SrCaZnAsP (Cmc2_1, orthorhombic) / r²SCAN / strongest IR peak position 260 cm-1 / IR intensity of the most intense mode 414 km/mol / total integrated IR intensity 1957 km/mol / ω_LO,max 306 cm-1
Ba2Cu2ThS5 (C2/m, monoclinic), positive charge carriers (holes) / HSE06 + SOC / Seebeck coefficient S at room temperature and doping concentration 1e+18 cm⁻³ 596 μV K⁻¹ / Seebeck coefficient S at room temperature and doping concentration 1e+19 cm⁻³ 400 μV K⁻¹ / Seebeck coefficient S at room temperature and doping concentration 1e+20 cm⁻³ 219 μV K⁻¹ / Seebeck coefficient S at room temperature and doping concentration 1e+21 cm⁻³ 79 μV K⁻¹
Mg2SiO4 (Fd-3m), electrons / HSE06 + SOC / Seebeck coefficient S at T = 900 K and doping concentration 1e+18 cm⁻³ -518 μV K⁻¹ / Seebeck coefficient S at T = 900 K and doping concentration 1e+19 cm⁻³ -322 μV K⁻¹ / Seebeck coefficient S at T = 900 K and doping concentration 1e+20 cm⁻³ -143 μV K⁻¹
BaSrZn2O2Te2 (P3m1, trigonal), electron carriers / HSE06 + SOC / Seebeck coefficient S at T = 900 K and doping concentration 1e+18 cm⁻³ -513 μV K⁻¹ / Seebeck coefficient S at T = 900 K and doping concentration 1e+19 cm⁻³ -326 μV K⁻¹ / Seebeck coefficient S at T = 900 K and doping concentration 1e+20 cm⁻³ -203 μV K⁻¹ / Seebeck coefficient S at T = 900 K and doping concentration 1e+21 cm⁻³ -109 μV K⁻¹